Sn₂Pb₄S₄TeSe (space group Amm2)
functional: GGA-PBE
calculated VBM–CBM gap: 0.83 eV

BaCs₃ (space group Fm3̄m)
functional: GGA-PBE
bulk modulus B: 9 GPa

GeSSe (space group P3m1), 2D sheet, number of layers: 3
functional: PBE+D3
cleaving energy: 0.33 J/m^2

CuGaS2 (space group R-3m)
functional: r²SCAN
lattice parameter a: 3.527 Å
length of lattice vector c: 17.40 Å

L11 CoPt (space group R-3m), (11-20) surface, 6.8 Å film
functional: GGA-PBE
mean nearest-neighbour (NN) spacing: 2.535 Å
extent of the slab's atomic coordinates along the surface normal: 5.322 Å
smallest interatomic separation: 2.425 Å

Cu3Ti-type SnCu₃
functional: GGA-PBEsol
heat of formation: -0.03 eV atom⁻¹
observed: formation enthalpy -32.8 kJ/mol (orthorhombic Cu3Ti type)

TiSiO₄ (titanium orthosilicate) (space group P2/c), (001) surface, 4.5 Å thick
functional: SevenNet-0+D3(BJ) (machine-learned potential)
E_surf: 1.39 J/m^2

As2Se3, sheet
functional: GGA-PBE
ionisation energy: 5.19 eV

GeSiO₄ (space group Cmmm), N-for-O substitution (N_O) (next to 1 Ge and 2 Si), 25% N doping, +2% biaxial strain in the (001) plane ({001} in the parent tetragonal cell)
functional: r²SCAN
net spin magnetic moment per cell: 1 μB
maximum local spin moment: 0.624 μB

Si₂CGe (112̄0) surface (space group P3m1), 6.8 Å thick
functional: MS2
remark: doubtful: it includes the strain energy of another functional's geometry
E_surf: 0.44 J/m^2

GeSi₁₅ (space group Cm), neutral Si vacancy (V_Si) (site 7 of 15), 48 atoms per supercell
functional: GGA-PBEsol
remark: doubtful: the moment doesn't fit the electron count, so bands are partly filled on this k-mesh
calculated E_gap (HOMO-LUMO): 0.000 eV

omega-titanium
functional: r²SCAN
electronic DOS in a window of about ±0.4 eV centered on the Fermi energy: 0.955 states/eV per atom